Simulation summary

Compound & Symmetry & System & Theory & Remark & Result \\
\hline
CaB3C3 & R3m & Y_Ca, substitution level 1/4 & PBEsol & - & lattice constant a 6.944 Å; lattice constant c 5.043 Å; mean distance from the doped site to its 12 nearest neighbours 2.725 Å; change in volume per atom 1.137 % \\
Al4P3As & R3m & (11-20) facet, film 7.9 angstroms in thickness & PBE+D3(BJ) & doubtful: it includes the strain energy of another functional's geometry & surface energy 1.1 J/m2 \\